First-principles data

RuAl (Pm-3m, no. 221), off-center O on Al's site by RPBE + defect scattering theory (remark: not checked against measurements; it's magnetic in only some functionals) -> Δρ_0/c in the dilute limit 7.25 μΩ cm per at.%